Calculated properties

compound, space group, case, functional, remark, result
NbS, P-3m1, "Sc substituting for Nb, 1 in 18", DFT (PBEsol), -, density of states within about 0.4 eV of the Fermi level 0.583 states/eV per atom
Mo5Pt4, "I4/mmm, No. 139", -, DFT (PBEsol), -, density of states within about 0.4 eV of the Fermi level 0.816 states/eV per atom
Hf2STe3, "Pm, No. 6", "As replacing Te (As_Te) (site 2 of 3), 1 out of 12", DFT-LDA, -, density of states within about 0.4 eV of the Fermi level 0.240 states/eV per atom
Ta5Se2, -, nanosheet, DFT (r2SCAN), -, density of states within about 0.4 eV of the Fermi level 0.594 states/eV per atom
Pt3In2, P63/mmc, "Co substituting for Pt, 1 in 24", optB88-vdW, -, density of states within about 0.4 eV of the Fermi level 0.312 states/eV per atom; spin polarisation near the Fermi level -27.11 %; net spin moment of the cell 1.05 μB; largest spin moment on one atom 1.271 μB
MgPt2Pd8, P-1, -, hybrid DFT (HSE06), -, density of states within about 0.4 eV of the Fermi level 0.913 states/eV per atom
Ag3Cd2BiO6, C2/m, "S substituting for O (site 2 of 2), 1 in 18", hybrid DFT (HSE06), "doubtful: the average over energy may be far from the value at the Fermi level itself, and can even change the other way", density of states within about 0.4 eV of the Fermi level 0.023 states/eV per atom
Ag5In4, "P-1, No. 2", "neutral vacancy on the Ag sublattice (V_Ag) (next to 6 Ag and 6 In), supercell of 36 atoms", hybrid DFT (HSE06), -, density of states within about 0.4 eV of the Fermi level 0.298 states/eV per atom
Cu3AsS2Se2, "C2, No. 5", -, DFT (PBEsol), -, density of states within about 0.4 eV of the Fermi level 0.343 states/eV per atom
tetragonal molybdenum digermanide, -, "Cd replacing Ge (Cd_Ge), with 10% cadmium", hybrid DFT (HSE06), -, density of states within about 0.4 eV of the Fermi level 0.338 states/eV per atom
Hf2Ni9As, "P4/mmm, No. 123", "Bi replacing As (Bi_As), 1 out of 4", SOGGA, -, density of states within about 0.4 eV of the Fermi level 0.433 states/eV per atom
Nb6InS8, "P3, No. 143", "Se replacing S (Se_S) (site 4 of 4), with 6.25% selenium", hybrid DFT (HSE06), -, density of states within about 0.4 eV of the Fermi level 0.173 states/eV per atom
Sn2S3Te, P3m1, "Al substituting for Sn (next to 3 S and 3 Te), 1 in 8", mBEEF, -, density of states within about 0.4 eV of the Fermi level 0.197 states/eV per atom
La2Pd3AuGa4, "P-4m2, No. 115", "neutral vacancy on the Ga sublattice (V_Ga) (site 2 of 3), supercell of 30 atoms", DFT (PBEsol), -, density of states within about 0.4 eV of the Fermi level 0.666 states/eV per atom
NbNiB, "P-62m, No. 189", -, r2SCAN+SOC, "doubtful: the average over energy may be far from the value at the Fermi level itself, and can even change the other way", density of states within about 0.4 eV of the Fermi level 0.537 states/eV per atom
Ni3Sn, I4/mmm, "Pb substituting for Sn, 1 in 8", DFT (r2SCAN), -, density of states within about 0.4 eV of the Fermi level 0.924 states/eV per atom
rock salt titanium mononitride, -, "Sc replacing Ti (Sc_Ti), with 6.25% scandium", DFT (r2SCAN), -, density of states within about 0.4 eV of the Fermi level 0.390 states/eV per atom
Ta3Nb2VC6, "P3m1, No. 156", "Sc replacing Ta (Sc_Ta) (site 2 of 3), 1 out of 12", DFT (PBEsol), -, density of states within about 0.4 eV of the Fermi level 0.366 states/eV per atom
SbS, "Cm, No. 8", -, HSE06+D3(BJ), doubtful, density of states within about 0.4 eV of the Fermi level 0.065 states/eV per atom
Cu3AsS4, Pmn21, -, HSEsol, -, density of states within about 0.4 eV of the Fermi level 0.014 states/eV per atom
Ni4Si, I4/m, "Zn substituting for Ni, 4.17% Zn", HSE12s, -, density of states within about 0.4 eV of the Fermi level 0.544 states/eV per atom
CaPtSiGe2, "I4mm, No. 107", "La replacing Ca (La_Ca), with 20% lanthanum", rev-vdW-DF2, -, density of states within about 0.4 eV of the Fermi level 0.325 states/eV per atom
K2MgCoH6, "P-3, No. 147", "neutral K self-interstitial (K_i), supercell of 30 atoms", hybrid DFT (HSE06), -, density of states within about 0.4 eV of the Fermi level 0.080 states/eV per atom; spin polarisation near the Fermi level 100 %; net spin moment of the cell 4 μB; largest spin moment on one atom 1.043 μB
LaIr2GaGe, "P4/nmm, No. 129", "neutral Ga-on-Ge antisite (Ga_Ge), supercell of 30 atoms", hybrid DFT (HSE06), -, density of states within about 0.4 eV of the Fermi level 0.448 states/eV per atom
MoFeGa, "P-62m, No. 189", -, AM05, -, density of states within about 0.4 eV of the Fermi level 0.562 states/eV per atom
Ba4Sb3, "I-43d, No. 220", "neutral vacancy on the Ba sublattice (V_Ba), supercell of 28 atoms", DFT (PBEsol), -, density of states within about 0.4 eV of the Fermi level 0.952 states/eV per atom
ScZr4N, "P-1, No. 2", "neutral H at an interstitial site (H_i), supercell of 36 atoms", DFT (r2SCAN), -, density of states within about 0.4 eV of the Fermi level 0.846 states/eV per atom
BaTiH4, "R-3m, No. 166", -, optB86b-vdW, doubtful: the cell's symmetry or starting geometry may have kept it from a lower structure, density of states within about 0.4 eV of the Fermi level 0.488 states/eV per atom
Hf2TaNbN2, P4mm, -, DFT (r2SCAN), -, density of states within about 0.4 eV of the Fermi level 0.446 states/eV per atom; energy of mixing from HfNbN and HfTaN in the P4/nmm structure -0.229 meV/atom
Ba2Pd3In, R-3m, "neutral N interstitial, 24-atom cell", r2SCAN+SOC, -, density of states within about 0.4 eV of the Fermi level 0.457 states/eV per atom
Sc6SnSe5, "C2/m, No. 12", -, DFT (PBEsol), -, density of states within about 0.4 eV of the Fermi level 0.527 states/eV per atom
Al4BN2As3, "Cm, No. 8", -, hybrid DFT (HSE06), -, density of states within about 0.4 eV of the Fermi level 0.090 states/eV per atom